First-principles data

| formula | symmetry | case | theory | remark | result |
|---|---|---|---|---|---|
| rhombohedral NaCa<sub>3</sub>Si<sub>8</sub> | R-3m | - | r2SCAN meta-GGA | - | rigidity modulus 47 GPa; E 112 GPa |
| monoclinic MoTc<sub>7</sub>As<sub>15</sub>Te | Pm | - | optB88-vdW | - | D<sub>calc</sub> 7.69 g cm⁻³; formation energy with respect to competing phases 73 meV atom⁻¹; D(E<sub>F</sub>) 0.83 per eV per atom |
| monoclinic Y<sub>2</sub>Mg<sub>3</sub>ONSe<sub>3</sub>Br | P2<sub>1</sub>/m | - | r2SCAN+rVV10 | - | magnetic moment 0.00 μB/atom |
| tetragonal Ni<sub>3</sub>Al<sub>2</sub>Ge(103) surface | P4/mmm | spin-restricted | r2SCAN meta-GGA | - | WF 4.76 eV |
| rhombohedral Sc<sub>12</sub>V<sub>8</sub>C<sub>19</sub> | R-3m | - | DFT-LDA | - | bulk modulus K 205 GPa |
| monoclinic Ti<sub>30</sub>WMo<sub>6</sub>N<sub>39</sub> | C2/m | - | r2SCAN meta-GGA | - | atomic volume 9.8 Å3/atom |
| cubic IrPt<sub>6</sub>CuSi<sub>4</sub> | P-43m | - | OFR2 | - | atomic volume 15.0 Å3/atom |
| Ca4PBr5 | C2/m | - | r2SCAN+rVV10 | - | atomic volume 29.9 Å3/atom |
| Ni14GaSb | P4/mmm | - | r2SCAN meta-GGA | - | D<sub>calc</sub> 9.39 g cm⁻³; formation energy with respect to competing phases 44 meV atom⁻¹; energy of cohesion 4.44 eV per atom; D(E<sub>F</sub>) 1.09 per eV per atom |
| monoclinic Er<sub>11</sub>Ni<sub>8</sub>Bi<sub>11</sub> | C2 | - | r2SCAN+rVV10 | 4f moments left out | magnetic moment 0.00 μB/atom |
| monoclinic ScGaHfSe<sub>4</sub> | P2<sub>1</sub>/m | - | r2SCAN+rVV10 | - | heat of formation -1.37 eV per atom |
| tetragonal Ba<sub>2</sub>La<sub>8</sub>Al<sub>2</sub>Sb<sub>2</sub>O<sub>3</sub> | P4/mmm | - | r2SCAN+rVV10 | - | atomic volume 28.1 Å3/atom |